zincite (zinc monoxide), (11-20) biaxial strain, ε = -3% by PET-OMAD-S (machine-learned potential) → energy relative to the unstrained cell 11.14 meV/atom, mean in-plane stress, positive in tension -4.807 GPa
GeSiO4 (space group No. 4), (001) biaxial strain, ε = -0.8% by PBEsol → longest distance from Ge to its first shell of neighbours 1.755 Å, strain normal to the (001) plane 0.061 %
WSTe, two-dimensional crystal, +1% in-plane biaxial strain by PBE → mean distance to the nearest neighbour 2.545 Å, height between the outermost atoms 3.367 Å, shortest distance from W to its first shell of neighbours 2.452 Å, longest distance from W to its first shell of neighbours 2.731 Å
Zn5S2SeTe2 (space group No. 160) by MACE-MPA-0 (machine-learned potential) → volume 24.7 Å³ per atom
Sn2GeSi7 (space group No. 8) by GLLB-SC → mean electron effective mass 0.27 electron masses
beta-YPS (space group No. 12), +1.5% [010] uniaxial strain, lateral dimensions fixed by PBE0@PBE → computed smallest direct gap 7.270 eV
Fe2PtMn9 (space group No. 123), +3% [100] uniaxial strain, lateral dimensions fixed by LDA → computed band gap 0.00 eV
ZrTiSi2 (space group No. 31), (001) biaxial strain, ε = -1.6% by PBE → volume 16.0 Å³ per atom
CoNiZnSn (space group No. 99), (001) biaxial strain, ε = -2.4% by PBE → volume 13.6 Å³ per atom
ZrTi2N3 (space group Immm), +1% biaxial strain in the (001) plane, other dimensions held by r2SCAN → density of states within about 0.2 eV of the Fermi level 0.424 states/eV per atom, energy relative to the unstrained cell 4.144 meV/atom, mean in-plane stress, positive in tension 6.448 GPa
Mo2SeS3, two-dimensional crystal, uniaxial Δa/a_0 = -0.8%, with a the shortest lattice vector by PBEsol → lattice constant a 6.286 Å, lattice constant b 11.00 Å, mean distance to the nearest neighbour 2.407 Å, height between the outermost atoms 3.446 Å, shortest distance from Se to its first shell of neighbours 2.512 Å, longest distance from Se to its first shell of neighbours 2.521 Å
Ge3Si3N8 (space group No. 174), [0001] axis strained uniaxially by -1% by HSE06@PBE → computed smallest direct gap 4.779 eV
V9Ru2Ni2Ge (space group No. 140) by PBE → net magnetic moment 0.00 μB per atom
hcp metallic silver (space group No. 194), (0001) biaxial strain, ε = +1.5% by PET-OMat-S (machine-learned potential) (remark: without LO-TO splitting) → highest zone-center phonon frequency 161 cm⁻¹
wurtzite gallium mononitride by PBEsol → computed band gap 1.90 eV [measured: band gap = 3.4 eV (bulk)]
GaHfP2F (space group No. 187) by PBEsol → density 5.877 g/cm³, mean distance to the nearest neighbour 2.324 Å, lattice constant a 3.797 Å, lattice constant c 7.448 Å, mean distance from the P site to its first shell of neighbours 2.314 Å
Pb2TiHfO6 (space group P4/mmm), at 8 GPa by PBEsol → hole mass (harmonic mean over directions) 0.402 m_e
Ni8Ge3Si (space group No. 25) by PBEsol → volume 11.2 Å³ per atom
L12 TiZn3 (space group No. 221), same cell size and shape as VZn3 by PBE (remark: without LO-TO splitting) → highest zone-center phonon frequency 282 cm⁻¹
Li2PtPdZn4 (space group R-3m) by PBEsol → density of states within about 0.2 eV of the Fermi level 0.293 states/eV per atom, shear modulus (Hill average) 38.87 GPa, Young's modulus (Hill average) 105.8 GPa, elastic constant C11 217.6 GPa, elastic constant C12 94.28 GPa, elastic constant C13 68.91 GPa
ScB7N8 (space group Imm2) by MACE-MPA-0 (machine-learned potential) (remark: doubtful: it includes the strain energy of another functional's geometry) → formation energy -0.80 eV per atom
SnMoS4 (space group No. 187), +4.5% [0001] uniaxial strain, lateral dimensions fixed by PET-OMat-S+D3(BJ) (machine-learned potential) (remark: without LO-TO splitting) → highest zone-center phonon frequency 414 cm⁻¹
CdMnTe2 (space group No. 47) by PBEsol → volume 24.9 Å³ per atom
Hg2Zn2SSe3 (space group No. 6) by r2SCAN → volume 25.2 Å³ per atom